Simulation summary

We ran r2SCAN meta-GGA on a Zn atom (bonded to 4 O; 3.95 Å from the defect) at an O vacancy holding one H (charge -1; as H on metal; the missing O was bonded to 2 In and 2 Ga; nearest metals Ga at 2.1 Å, In at 2.4 Å, Ga at 2.4 Å, In at 2.8 Å and In at 3.2 Å) in a-InGaZnO₄ model prepared by cooling at 270 K/ps (remark: not checked against measurements; a learned potential made the glass; it may ionize in a larger cell; metals trap two of the electrons, and in HSE06 such forms are almost never as stable as charge +1; includes a lasting rearrangement of the glass; without the cell's charged background, about 0.2 eV higher per unit of positive charge; with the core hole its sign may differ) and found that its initial-state Zn 1s binding energy relative to the average for zinc in the defect-free film is 0.27 eV and its Zn 1s BE shift (initial state only, same atom, defective minus pristine) is -0.33 eV.